{"formula": "Y₂RuGe₂", "sg": "No. 127", "xc": "r2SCAN meta-GGA", "volume [Å³/atom]": 19.9}